Relaxed structures from a DFT study of the reaction Ta(NMe2)5 → Ta(NMe2)4* + NMe2* (dissociative adsorption) on bare monoclinic HfO2(-111)

They can include metastable forms and reference structures, such as a clean host or a free molecule. Learned potentials proposed many of the starting structures, and made any amorphous part.

A slab (C10H30Hf36N5O72Ta), relaxed in r2SCAN+rVV10 with the first 36 atoms held:
154
Lattice="11.8704 0 0 -4.9449 11.0328 0 0 0 27.5" pbc="T T F"
O 7.925 3.174 6
O 2.319 6.852 6
O -3.286 10.529 6
O 10.59 0.415 6.448
O 4.985 4.093 6.448
O -0.62 7.771 6.448
O 4.385 0.5 6.553
O -1.22 4.177 6.553
O 5.045 7.855 6.553
O 8.164 0.628 6.949
Hf 9.442 2.306 6.904
O 2.559 4.306 6.949
Hf 3.837 5.984 6.904
O -3.046 7.983 6.949
Hf -1.768 9.662 6.904
O 1.771 1.988 7.136
O 8.036 5.665 7.136
O 2.431 9.343 7.136
Hf 3.791 2.556 7.16
Hf -1.815 6.234 7.16
Hf 4.451 9.911 7.16
Hf 6.25 0.095 7.445
Hf 0.579 0.316 7.425
Hf 0.645 3.773 7.445
Hf 6.844 3.994 7.425
Hf 6.91 7.45 7.445
Hf 1.239 7.671 7.425
O 5.826 2.099 7.943
O 0.221 5.776 7.943
O 6.486 9.454 7.943
O -0.571 2.208 8.154
O 5.695 5.886 8.154
O 0.089 9.564 8.154
O 8.513 3.061 8.492
O 2.908 6.738 8.492
O -2.697 10.416 8.492
O 3.742 2.887 9.123
O -1.874 6.586 9.132
O 4.398 10.246 9.129
O 6.638 0.178 9.502
O 1.028 3.858 9.493
O 7.306 7.534 9.503
O 0.221 0.255 9.735
O 6.497 3.945 9.731
O 0.89 7.637 9.738
Hf 5.497 2.024 10.026
Hf 6.154 9.37 10.028
Hf -0.145 5.724 10.059
O 4.218 0.433 10.212
O -1.399 4.104 10.168
O 4.875 7.786 10.181
Hf -0.286 2.245 10.256
Hf 5.991 5.926 10.271
Hf 0.363 9.61 10.325
Hf 8.543 3.541 10.501
Hf 2.937 7.21 10.474
Hf -2.67 10.891 10.493
O 9.646 1.667 10.577
O 4.046 5.355 10.572
O -1.568 9.04 10.601
Hf 8.379 0.087 10.731
Hf 2.766 3.764 10.71
Hf -2.798 7.409 10.791
O 1.759 1.839 11.015
O 8.024 5.511 11.062
O 2.431 9.191 11.052
O 1.63 5.611 11.246
O 7.218 1.915 11.28
O -3.984 9.271 11.288
O 4.528 2.894 11.623
O 5.161 10.217 11.639
O -1.108 6.536 11.661
O -0.258 2.762 12.253
O 6.016 6.428 12.279
O 0.427 10.079 12.357
O 8.829 3.552 12.61
O 3.234 7.273 12.615
O -2.385 10.969 12.634
O 8.024 -0.001 12.829
O 2.411 3.697 12.775
O -3.185 7.352 12.895
Hf 2.105 9.081 13.231
Hf 1.39 1.809 13.28
Hf 7.605 1.993 13.332
Hf 7.699 5.454 13.341
Hf 1.992 5.674 13.284
Hf -3.619 9.374 13.311
O 0.191 0.133 13.537
O 0.875 7.474 13.488
Hf 4.479 3.256 13.573
O 6.491 3.781 13.61
Hf 5.116 10.595 13.6
O 0.119 5.147 13.845
Hf -1.135 6.944 13.816
O 5.72 1.436 13.93
Hf -1.185 3.495 13.855
Hf 5.096 7.154 13.87
O 6.359 8.85 13.903
Hf -0.653 10.894 13.962
O -1.725 9.013 14.117
O 9.475 1.596 14.221
O 3.256 1.756 14.214
O 3.893 5.249 14.156
O -2.348 5.297 14.329
O 3.91 9.064 14.308
O 0.328 2.587 14.752
O 6.59 6.258 14.779
O 0.974 9.743 14.907
H 2.066 6.896 15.439
H 2.712 11.007 15.691
H 1.842 0.44 15.785
H -2.768 7.974 15.991
N -0.772 7.206 16.065
H 3.703 7.243 16.061
H -2.895 9.734 16.143
N -1.104 10.877 16.247
H 0.701 5.673 16.324
C 2.665 6.995 16.346
C -2.562 10.736 16.397
H 5.129 1.527 16.48
H 3.4 1.904 16.526
H -0.951 5.143 16.527
H 7.434 1.49 16.606
H -2.646 6.347 16.61
C -2.149 7.322 16.604
C 7.621 0.406 16.686
C -0.262 5.98 16.709
C 4.158 1.174 16.824
Ta 0.548 9.276 16.787
H 2.711 6.023 16.854
H 8.611 0.294 17.149
N 2.123 8.05 17.151
H -2.898 10.93 17.421
N 1.648 10.794 17.487
H -2.152 7.718 17.626
H -0.186 6.093 17.795
H 3.986 8.772 17.839
H 4.181 1.149 17.918
C 3.066 8.316 18.231
N -0.299 8.994 18.62
H 3.351 7.379 18.728
H -1.567 10.672 18.743
C 6.615 0.335 18.818
H 6.408 1.413 18.778
H 2.64 8.976 18.981
H 0.879 7.31 19.13
H 7.608 0.222 19.275
C -1.345 9.757 19.276
H -2.274 9.176 19.37
C 0.102 7.941 19.549
H 0.935 10.892 19.46
H -0.757 7.305 19.808
H -1.04 10.028 20.297
H 0.467 8.38 20.489

A slab (C10H30Hf36N5O72Ta), relaxed in r2SCAN+rVV10 with the first 36 atoms held:
154
Lattice="11.8704 0 0 -4.9449 11.0328 0 0 0 27.5" pbc="T T F"
O 7.925 3.174 6
O 2.319 6.852 6
O -3.286 10.529 6
O 10.59 0.415 6.448
O 4.985 4.093 6.448
O -0.62 7.771 6.448
O 4.385 0.5 6.553
O -1.22 4.177 6.553
O 5.045 7.855 6.553
O 8.164 0.628 6.949
Hf 9.442 2.306 6.904
O 2.559 4.306 6.949
Hf 3.837 5.984 6.904
O -3.046 7.983 6.949
Hf -1.768 9.662 6.904
O 1.771 1.988 7.136
O 8.036 5.665 7.136
O 2.431 9.343 7.136
Hf 3.791 2.556 7.16
Hf -1.815 6.234 7.16
Hf 4.451 9.911 7.16
Hf 6.25 0.095 7.445
Hf 0.579 0.316 7.425
Hf 0.645 3.773 7.445
Hf 6.844 3.994 7.425
Hf 6.91 7.45 7.445
Hf 1.239 7.671 7.425
O 5.826 2.099 7.943
O 0.221 5.776 7.943
O 6.486 9.454 7.943
O -0.571 2.208 8.154
O 5.695 5.886 8.154
O 0.089 9.564 8.154
O 8.513 3.061 8.492
O 2.908 6.738 8.492
O -2.697 10.416 8.492
O 3.736 2.894 9.128
O -1.873 6.567 9.13
O 4.396 10.231 9.127
O 6.635 0.182 9.493
O 1.032 3.858 9.498
O 7.296 7.533 9.505
O 0.224 0.261 9.729
O 6.493 3.952 9.741
O 0.885 7.614 9.731
Hf 5.486 2.026 10.029
Hf -0.119 5.7 10.024
Hf 6.154 9.378 10.031
O 4.211 0.432 10.19
O -1.387 4.106 10.2
O 4.886 7.779 10.24
Hf -0.286 2.239 10.275
Hf 5.973 5.928 10.34
Hf 0.372 9.592 10.26
Hf 8.538 3.538 10.486
Hf 2.94 7.21 10.502
Hf -2.674 10.891 10.502
O 9.64 1.676 10.562
O 4.032 5.347 10.583
O -1.568 9.024 10.572
Hf 8.373 0.083 10.725
Hf 2.768 3.746 10.743
Hf -2.841 7.44 10.743
O 1.757 1.832 11.037
O 2.428 9.187 11.025
O 8.036 5.514 11.059
O 7.227 1.932 11.262
O 1.619 5.598 11.276
O -3.993 9.272 11.287
O 4.516 2.882 11.633
O -1.094 6.558 11.627
O 5.19 10.265 11.623
O -0.275 2.695 12.293
O 0.412 10.089 12.251
O 6.005 6.317 12.382
O 8.817 3.583 12.622
O 3.232 7.261 12.648
O -2.407 10.919 12.622
O 8.03 0.013 12.794
O 2.403 3.652 12.825
O -3.193 7.35 12.836
Hf 1.409 1.768 13.348
Hf 7.615 1.996 13.316
Hf 7.688 5.412 13.303
Hf 2.007 5.67 13.311
Hf 2.06 9.142 13.301
Hf -3.603 9.339 13.353
Hf 4.471 3.201 13.61
Hf -1.126 6.903 13.584
O 0.881 7.463 13.581
Hf 5.127 10.585 13.584
O 0.217 0.088 13.659
O 6.5 3.772 13.668
O 5.708 1.449 13.779
O 6.333 8.781 13.831
Hf -0.525 10.819 13.84
Hf -1.183 3.47 13.887
O 0.103 5.143 13.851
Hf 4.98 7.195 14.028
O 3.897 5.242 14.093
O -1.651 8.945 14.121
O 9.477 1.586 14.208
O 3.905 9.09 14.247
O 3.272 1.659 14.318
O -2.331 5.378 14.289
O 0.332 2.589 14.784
O 0.993 9.95 14.754
O 6.649 6.188 14.934
H -3.355 7.651 15.442
H 4.406 4.137 15.702
H -3.755 9.401 15.735
H 2.432 6.974 15.924
H 5.339 2.603 16.037
C -3.466 8.425 16.202
H 7.881 3.473 16.331
H 9.622 3.877 16.285
N 4.531 7.16 16.301
C 4.837 3.49 16.471
H 3.228 5.469 16.453
C 3.221 6.547 16.576
H -2.474 8.619 16.634
H 3.487 8.996 16.602
H 5.249 9.147 16.55
C 8.696 3.939 16.887
H -1.482 5.967 16.903
C 4.428 8.517 16.887
H 3.988 3.095 17.05
Ta 6.55 6.17 17.021
N 8.398 5.318 17.211
N 7.414 8.04 17.159
N 5.728 4.282 17.274
H 2.889 6.771 17.596
H 7.047 10.059 17.636
C -2.251 5.933 17.694
H 8.895 3.336 17.784
H -2.428 6.944 18.049
H 4.471 8.461 17.981
C 7.282 9.105 18.133
H 6.479 2.527 18.178
C 6.052 3.501 18.459
H -1.823 5.351 18.523
H -3.65 9.264 18.685
H 6.49 8.887 18.842
H 4.141 5.65 18.87
N 6.083 6.433 18.985
H 5.152 3.291 19.054
H 6.772 4.02 19.088
C 4.795 6.151 19.582
H 8.013 7 19.607
H 4.291 7.064 19.933
C 7.048 6.721 20.025
H 4.906 5.495 20.457
H 7.202 5.837 20.664
H 6.716 7.535 20.687

A slab (C10H30Hf36N5O72Ta), relaxed in r2SCAN+rVV10 with the first 36 atoms held:
154
Lattice="11.8704 0 0 -4.9449 11.0328 0 0 0 27.5" pbc="T T F"
O 7.925 3.174 6
O 2.319 6.852 6
O -3.286 10.529 6
O 10.59 0.415 6.448
O 4.985 4.093 6.448
O -0.62 7.771 6.448
O 4.385 0.5 6.553
O -1.22 4.177 6.553
O 5.045 7.855 6.553
O 8.164 0.628 6.949
Hf 9.442 2.306 6.904
O 2.559 4.306 6.949
Hf 3.837 5.984 6.904
O -3.046 7.983 6.949
Hf -1.768 9.662 6.904
O 1.771 1.988 7.136
O 8.036 5.665 7.136
O 2.431 9.343 7.136
Hf 3.791 2.556 7.16
Hf -1.815 6.234 7.16
Hf 4.451 9.911 7.16
Hf 6.25 0.095 7.445
Hf 0.579 0.316 7.425
Hf 0.645 3.773 7.445
Hf 6.844 3.994 7.425
Hf 6.91 7.45 7.445
Hf 1.239 7.671 7.425
O 5.826 2.099 7.943
O 0.221 5.776 7.943
O 6.486 9.454 7.943
O -0.571 2.208 8.154
O 5.695 5.886 8.154
O 0.089 9.564 8.154
O 8.513 3.061 8.492
O 2.908 6.738 8.492
O -2.697 10.416 8.492
O 3.74 2.883 9.126
O -1.876 6.579 9.133
O 4.395 10.243 9.129
O 6.636 0.178 9.504
O 1.028 3.855 9.494
O 7.305 7.535 9.502
O 0.224 0.255 9.734
O 6.496 3.943 9.729
O 0.889 7.635 9.736
Hf 5.494 2.025 10.029
Hf 6.154 9.369 10.025
Hf -0.143 5.724 10.06
O 4.22 0.432 10.226
O -1.398 4.106 10.185
O 4.879 7.783 10.188
Hf -0.284 2.241 10.255
Hf 5.991 5.924 10.271
Hf 0.362 9.606 10.326
Hf 8.541 3.539 10.499
Hf 2.937 7.206 10.473
Hf -2.67 10.889 10.495
O 9.642 1.666 10.572
O 4.047 5.35 10.563
O -1.574 9.042 10.589
Hf 8.375 0.085 10.731
Hf 2.766 3.764 10.715
Hf -2.802 7.412 10.787
O 1.765 1.838 11.02
O 8.023 5.51 11.06
O 2.428 9.187 11.05
O 1.632 5.607 11.246
O 7.217 1.916 11.283
O -3.986 9.272 11.288
O 4.532 2.9 11.63
O 5.161 10.22 11.632
O -1.096 6.569 11.656
O -0.26 2.733 12.249
O 6.003 6.401 12.288
O 0.41 10.032 12.367
O 8.813 3.553 12.614
O 3.23 7.258 12.601
O -2.381 10.963 12.645
O 2.426 3.695 12.787
O 3.069 11.024 12.829
O -3.199 7.343 12.883
Hf 2.101 9.06 13.231
Hf 1.391 1.804 13.286
Hf 7.598 1.987 13.336
Hf 7.695 5.449 13.347
Hf 1.988 5.674 13.297
Hf -3.622 9.364 13.314
O 0.19 0.129 13.531
Hf 4.469 3.247 13.586
O 6.485 3.771 13.648
O 0.899 7.451 13.558
Hf 5.12 10.59 13.586
Hf -1.191 3.488 13.836
O 0.094 5.126 13.75
Hf -1.134 6.944 13.799
O 5.692 1.423 13.89
Hf 5.09 7.141 13.876
O 6.356 8.846 13.907
Hf -0.655 10.88 13.976
O -1.737 8.983 14.115
O 9.485 1.587 14.195
O 3.251 1.754 14.244
O 3.865 5.279 14.213
O -2.345 5.306 14.33
O 3.911 9.041 14.28
O 0.323 2.594 14.749
O 6.594 6.26 14.784
O 0.99 9.736 14.916
H 7.596 0.098 15.418
H 1.805 0.364 15.67
H -2.962 9.66 16.044
N -0.657 7.238 16.056
H -0.494 5.114 16.166
H 1.053 5.973 16.168
N -1.168 10.805 16.232
H 7.26 1.644 16.253
C -2.631 10.662 16.311
C 7.559 0.587 16.386
H -2.631 7.971 16.409
C 0.019 6.017 16.516
H -2.485 6.224 16.493
H 3.591 9.312 16.467
H 4.991 1.487 16.606
H 3.249 1.79 16.646
C -1.973 7.164 16.726
H 8.574 0.61 16.805
Ta 0.601 9.288 16.812
C 4.031 1.071 16.905
H 4.155 7.721 16.953
C 3.506 8.563 17.243
H -3.011 10.878 17.314
N 1.694 10.928 17.26
N 2.135 8.104 17.424
H 0.02 5.955 17.607
H 2.583 6.066 17.815
H -1.86 7.217 17.815
H 4.035 0.953 17.995
H 3.909 8.961 18.187
C 2.199 6.96 18.322
H -2.294 9.354 18.252
H 6.693 1.612 18.469
C 6.728 0.519 18.572
N -0.236 9.17 18.671
H 1.233 6.725 18.753
H 7.675 0.273 19.072
H 2.889 7.18 19.148
C -1.607 9.415 19.083
H 5.905 0.218 19.211
H -1.715 10.401 19.56
H 1.603 8.948 19.707
H -1.919 8.668 19.826
C 0.534 8.961 19.896
H 0.245 8.022 20.386
H 0.328 9.765 20.616

A slab (C10H30Hf36N5O72Ta), relaxed in r2SCAN+rVV10 with the first 36 atoms held:
154
Lattice="11.8704 0 0 -4.9449 11.0328 0 0 0 27.5" pbc="T T F"
O 7.924 3.174 6
O 2.319 6.852 6
O -3.286 10.529 6
O 10.59 0.416 6.448
O 4.985 4.093 6.448
O -0.62 7.771 6.448
O 4.385 0.5 6.553
O -1.22 4.177 6.553
O 5.045 7.855 6.553
O 8.164 0.628 6.949
Hf 9.442 2.306 6.904
O 2.559 4.306 6.949
Hf 3.837 5.984 6.904
O -3.046 7.983 6.949
Hf -1.768 9.662 6.904
O 1.771 1.988 7.136
O 8.036 5.665 7.136
O 2.431 9.343 7.136
Hf 3.79 2.556 7.16
Hf -1.815 6.234 7.16
Hf 4.451 9.911 7.16
Hf 6.25 0.095 7.445
Hf 0.579 0.316 7.425
Hf 0.645 3.773 7.445
Hf 6.844 3.994 7.425
Hf 6.91 7.45 7.445
Hf 1.239 7.671 7.425
O 5.826 2.098 7.943
O 0.221 5.776 7.943
O 6.486 9.454 7.943
O -0.571 2.208 8.154
O 5.695 5.886 8.154
O 0.09 9.564 8.154
O 8.513 3.06 8.492
O 2.908 6.738 8.492
O -2.697 10.416 8.492
O 3.731 2.887 9.133
O -1.869 6.56 9.129
O 4.393 10.232 9.127
O 6.634 0.177 9.495
O 1.034 3.856 9.5
O 7.292 7.535 9.499
O 0.229 0.263 9.727
O 6.488 3.946 9.735
O 0.888 7.612 9.734
Hf 5.484 2.029 10.031
Hf -0.113 5.698 10.033
Hf 6.149 9.375 10.028
O 4.219 0.429 10.211
O -1.383 4.106 10.214
O 4.878 7.783 10.231
Hf -0.287 2.235 10.272
Hf 5.974 5.924 10.314
Hf 0.373 9.587 10.267
Hf 8.537 3.542 10.491
Hf 2.936 7.203 10.509
Hf -2.669 10.891 10.496
O 9.638 1.673 10.554
O 4.029 5.346 10.572
O -1.57 9.023 10.559
Hf 8.372 0.081 10.727
Hf -2.839 7.43 10.734
Hf 2.768 3.75 10.753
O 8.027 5.518 11.041
O 2.424 9.184 11.043
O 1.761 1.833 11.053
O 7.225 1.927 11.262
O 1.618 5.592 11.291
O -3.988 9.272 11.271
O 4.521 2.895 11.642
O -1.09 6.572 11.63
O 5.192 10.273 11.621
O -0.282 2.653 12.294
O 5.976 6.336 12.339
O 0.38 10.023 12.281
O 8.822 3.567 12.614
O -2.398 10.905 12.614
O 3.208 7.242 12.661
O 8.027 0.004 12.803
O 2.418 3.662 12.848
O -3.177 7.345 12.826
Hf 7.611 1.995 13.313
Hf 7.655 5.447 13.338
Hf 2.061 9.124 13.322
Hf -3.609 9.344 13.322
Hf 1.405 1.765 13.355
Hf 2.015 5.67 13.35
Hf 4.47 3.199 13.623
Hf -1.149 6.881 13.599
Hf 5.125 10.577 13.585
O 0.227 0.092 13.702
O 6.501 3.756 13.693
O 0.866 7.452 13.66
O 5.693 1.429 13.764
O 0.066 5.128 13.752
O 6.339 8.798 13.763
Hf -1.197 3.464 13.862
Hf -0.538 10.801 13.861
Hf 5.051 7.149 14.016
O 9.462 1.592 14.233
O 3.927 5.231 14.18
O -1.756 8.943 14.243
O 3.263 1.643 14.322
O -2.339 5.351 14.341
O 3.916 9.082 14.275
O 0.338 2.625 14.788
O 6.641 6.256 14.814
O 0.989 9.947 14.775
H 2.443 6.639 15.705
H 5.39 2.599 15.843
H 1.658 5.002 15.761
H 3.881 3.59 16.074
H 5.776 9.431 16.191
C 2.024 5.866 16.354
H 6.839 8.015 16.361
H 3.552 9.355 16.51
C 4.68 3.035 16.568
N 4.764 7.614 16.606
H 7.671 4.88 16.666
C 5.945 8.497 16.746
H 1.117 6.297 16.81
H 8.538 6.393 16.831
H 4.216 2.172 17.065
H 2.696 7.952 17.119
C 3.655 8.456 17.122
N 2.982 5.434 17.335
C 8.031 5.6 17.395
H 7.097 2.653 17.493
H 1.966 3.578 17.517
N 5.377 3.893 17.495
Ta 4.961 5.833 17.812
H 6.1 8.79 17.791
H 8.78 5.126 18.048
C 2.331 4.402 18.145
C 6.383 3.109 18.195
N 6.934 6.144 18.181
H 3.865 8.778 18.153
H 5.906 2.287 18.747
H 1.459 4.814 18.672
H 8.069 7.859 18.661
H 6.942 3.722 18.897
H 3.018 3.993 18.886
C 7.483 7.072 19.155
H 2.699 7.101 19.376
N 4.531 6.12 19.721
H 6.695 7.548 19.738
H 8.165 6.552 19.843
C 3.31 6.747 20.203
H 6.199 5.093 20.488
C 5.266 5.534 20.829
H 2.717 6.035 20.793
H 3.546 7.599 20.853
H 4.668 4.752 21.317
H 5.499 6.292 21.589

A slab (C10H30Hf36N5O72Ta), relaxed in r2SCAN+rVV10 with the first 36 atoms held:
154
Lattice="11.8704 0 0 -4.9449 11.0328 0 0 0 27.5" pbc="T T F"
O 7.925 3.174 6
O 2.319 6.852 6
O -3.286 10.529 6
O 10.59 0.415 6.448
O 4.985 4.093 6.448
O -0.62 7.771 6.448
O 4.385 0.5 6.553
O -1.22 4.177 6.553
O 5.045 7.855 6.553
O 8.164 0.628 6.949
Hf 9.442 2.306 6.904
O 2.559 4.306 6.949
Hf 3.837 5.984 6.904
O -3.046 7.983 6.949
Hf -1.768 9.662 6.904
O 1.771 1.988 7.136
O 8.036 5.665 7.136
O 2.431 9.343 7.136
Hf 3.791 2.556 7.16
Hf -1.815 6.234 7.16
Hf 4.451 9.911 7.16
Hf 6.25 0.095 7.445
Hf 0.579 0.316 7.425
Hf 0.645 3.773 7.445
Hf 6.844 3.994 7.425
Hf 6.91 7.45 7.445
Hf 1.239 7.671 7.425
O 5.826 2.099 7.943
O 0.221 5.776 7.943
O 6.486 9.454 7.943
O -0.571 2.208 8.154
O 5.695 5.886 8.154
O 0.089 9.564 8.154
O 8.513 3.061 8.492
O 2.908 6.738 8.492
O -2.697 10.416 8.492
O 3.742 2.898 9.124
O -1.876 6.592 9.133
O 4.401 10.245 9.13
O 6.641 0.176 9.498
O 1.027 3.86 9.496
O 7.308 7.536 9.504
O 0.224 0.253 9.738
O 6.496 3.946 9.738
O 0.894 7.642 9.736
Hf 5.492 2.025 10.026
Hf 6.166 9.364 10.027
Hf -0.153 5.726 10.067
O 4.221 0.431 10.205
Hf -0.285 2.244 10.249
O -1.406 4.102 10.166
O 4.869 7.791 10.167
Hf 5.99 5.935 10.267
Hf 0.366 9.612 10.318
Hf 8.538 3.536 10.499
Hf 2.935 7.215 10.474
Hf -2.669 10.891 10.495
O 9.643 1.664 10.568
O 4.047 5.358 10.588
O -1.56 9.044 10.605
Hf 8.382 0.086 10.727
Hf 2.758 3.77 10.715
Hf -2.778 7.409 10.809
O 1.765 1.842 11.015
O 8.022 5.519 11.071
O 2.422 9.197 11.063
O 7.203 1.896 11.286
O 1.625 5.624 11.26
O -3.975 9.268 11.298
O 4.5 2.87 11.624
O 5.172 10.213 11.639
O -1.103 6.534 11.657
O -0.239 2.765 12.235
O 6.02 6.489 12.262
O 0.417 10.084 12.376
O 8.813 3.515 12.582
O 3.221 7.285 12.615
O -2.366 10.97 12.622
O 8.033 0.004 12.829
O 2.416 3.717 12.793
O -3.142 7.371 12.937
Hf 2.124 9.098 13.249
Hf 1.394 1.816 13.285
Hf 7.607 1.984 13.337
Hf 7.686 5.452 13.305
Hf 1.975 5.708 13.303
Hf -3.592 9.383 13.332
O 6.455 3.807 13.489
O 0.22 0.134 13.576
Hf 4.455 3.281 13.565
Hf 5.142 10.591 13.591
O 0.888 7.513 13.651
Hf -1.194 3.488 13.82
O 0.097 5.161 13.822
Hf -1.151 6.92 13.921
Hf 5.102 7.167 13.867
O 6.383 8.854 13.923
O 5.702 1.515 14
Hf -0.63 10.911 13.957
O 9.534 1.59 14.143
O 3.248 1.747 14.237
O 3.858 5.292 14.204
O 9.475 5.215 14.264
O -1.742 9.1 14.254
O 3.936 9.057 14.32
O 0.328 2.601 14.745
O 6.574 6.232 14.767
O 1.17 10.016 14.882
H 8.103 3.22 15.677
N -1.08 6.805 16.025
H 1.208 7.847 16.02
H 6.4 2.947 16.099
H -2.981 7.736 16.086
H 2.933 7.413 16.217
H 0.57 5.525 16.322
N 4.306 0.089 16.351
C 7.424 2.731 16.398
N 7.684 1.307 16.493
H 9.758 1.679 16.479
H 2.792 1.544 16.626
H 4.423 2.19 16.629
H -0.997 4.767 16.611
H 8.898 6.067 16.642
C -2.384 6.999 16.632
H -0.945 9.04 16.65
C -0.43 5.719 16.71
C 2.045 7.841 16.712
H -2.412 10.011 16.683
Ta 1.441 10.846 16.67
H 9.321 0.037 16.93
C 3.816 1.337 16.948
C 9.028 1.083 17.033
C -1.357 9.999 16.977
N 2.33 9.169 17.212
H 7.625 3.241 17.349
H 1.792 7.175 17.546
H -2.3 7.353 17.674
H -0.348 5.912 17.793
H 4.31 8.802 17.82
H 3.849 1.278 18.04
H 9.07 1.358 18.095
H -1.315 10.077 18.068
C 3.344 9.1 18.252
N 6.11 0.145 18.665
H 6.474 2.226 18.664
H 3.466 10.057 18.755
H 3.073 8.347 19.002
H 0.652 9.193 19.15
C 6.227 1.419 19.349
C 0.744 10.171 19.622
H 5.29 1.692 19.857
H 7.006 1.376 20.125
H -0.225 10.425 20.075
H 1.468 10.092 20.446

A slab (C10H30Hf36N5O72Ta), relaxed in r2SCAN+rVV10 with the first 36 atoms held:
154
Lattice="11.8704 0 0 -4.9449 11.0328 0 0 0 27.5" pbc="T T F"
O 7.925 3.174 6
O 2.319 6.852 6
O -3.286 10.529 6
O 10.59 0.415 6.448
O 4.985 4.093 6.448
O -0.62 7.771 6.448
O 4.385 0.5 6.553
O -1.22 4.177 6.553
O 5.045 7.855 6.553
O 8.164 0.628 6.949
Hf 9.442 2.306 6.904
O 2.559 4.306 6.949
Hf 3.837 5.984 6.904
O -3.046 7.983 6.949
Hf -1.768 9.662 6.904
O 1.771 1.988 7.136
O 8.036 5.665 7.136
O 2.431 9.343 7.136
Hf 3.791 2.556 7.16
Hf -1.815 6.234 7.16
Hf 4.451 9.911 7.16
Hf 6.25 0.095 7.445
Hf 0.579 0.316 7.425
Hf 0.645 3.773 7.445
Hf 6.844 3.994 7.425
Hf 6.91 7.45 7.445
Hf 1.239 7.671 7.425
O 5.826 2.099 7.943
O 0.221 5.776 7.943
O 6.486 9.454 7.943
O -0.571 2.208 8.154
O 5.695 5.886 8.154
O 0.089 9.564 8.154
O 8.513 3.061 8.492
O 2.908 6.738 8.492
O -2.697 10.416 8.492
O 3.732 2.892 9.119
O -1.875 6.57 9.136
O 4.39 10.238 9.124
O 6.623 0.156 9.492
O 1.035 3.877 9.498
O 7.303 7.522 9.507
O 0.222 0.256 9.735
O 6.493 3.95 9.715
O 0.892 7.624 9.724
Hf 5.501 2.007 10.033
Hf -0.131 5.705 10.016
Hf 6.154 9.381 10.047
O 4.214 0.42 10.25
O -1.392 4.102 10.198
O 4.894 7.771 10.215
Hf -0.277 2.245 10.258
Hf 5.993 5.902 10.263
Hf 0.353 9.596 10.299
Hf 8.527 3.504 10.513
Hf 2.952 7.224 10.476
O -1.584 9.014 10.55
Hf -2.693 10.86 10.503
O 9.669 1.666 10.577
O 4.037 5.374 10.586
Hf 8.361 0.12 10.721
Hf 2.772 3.764 10.722
Hf -2.861 7.448 10.787
O 1.774 1.827 11.026
O 8.045 5.489 11.062
O 2.412 9.184 11.055
O 7.224 1.929 11.23
O 1.645 5.655 11.288
O -4.003 9.267 11.318
O 4.521 2.937 11.578
O -1.092 6.548 11.623
O 5.122 10.203 11.62
O -0.207 2.787 12.243
O 6.025 6.283 12.31
O 0.384 9.965 12.347
O -2.389 10.909 12.623
O 8.797 3.527 12.664
O 3.302 7.388 12.718
O 8.003 0.017 12.777
O 2.442 3.684 12.802
O -3.234 7.32 12.877
Hf 2.072 9.131 13.227
Hf 1.404 1.78 13.291
Hf 7.766 5.367 13.312
Hf 2.056 5.698 13.318
O 0.176 0.114 13.459
Hf 7.569 1.935 13.521
Hf 4.485 3.166 13.541
Hf -3.594 9.369 13.507
O 5.584 1.355 13.558
Hf -1.073 6.844 13.568
Hf 5.113 10.625 13.57
O 6.477 3.736 13.668
O 0.953 7.466 13.697
Hf -1.164 3.46 13.832
O 0.186 5.122 13.837
Hf 5.193 6.992 13.905
O -1.479 8.795 13.868
O 6.213 8.821 13.925
Hf -0.734 10.796 13.908
O 9.63 1.562 14.07
O 3.912 5.247 14.191
O 3.25 1.704 14.287
O -2.274 5.309 14.326
O 3.637 9.504 14.653
O 0.332 2.566 14.752
O 6.697 6.188 14.811
O 1.031 10.037 14.929
N -2.704 10.255 15.424
H -3.496 8.193 15.451
N 7.371 1.55 15.772
H 10.228 0.434 15.959
H 5.246 1.393 15.96
H 5.874 3.061 15.976
H 0.687 0.544 16.109
C -2.922 8.943 16.057
H 2.298 1.198 16.178
H 9.369 2.134 16.245
H 3.422 6.357 16.151
C 1.725 0.284 16.31
C 6.072 2.018 16.289
H -1.995 8.416 16.314
Ta 2.421 10.067 16.338
H 8.164 3.426 16.418
C 8.348 2.346 16.546
H 4.438 7.807 16.459
H 1.085 6.453 16.567
H 6.086 9.983 16.567
C 3.55 7.25 16.781
N 2.385 8.103 16.757
H -0.637 10.138 16.768
C 5.416 10.817 16.829
H 0.3 7.989 16.952
H -3.536 9.037 16.956
C 1.189 7.387 17.142
N 4.16 10.324 17.331
H 6.06 2.023 17.383
H -3.134 11.02 17.36
H 10.886 0.399 17.571
H 8.265 2.137 17.621
C -0.296 10.48 17.744
H 3.768 6.875 17.792
N 1.148 10.558 17.808
H 4.195 0.429 17.937
H 1.196 7.112 18.209
H 5.214 8.924 18.509
H -0.687 9.786 18.502
C 4.396 9.651 18.602
H 3.506 9.123 18.944
C 1.533 11.03 19.129
H 7.536 0.239 19.172
H 5.914 0.904 19.385
H 4.69 10.371 19.378
H 1.307 10.282 19.903
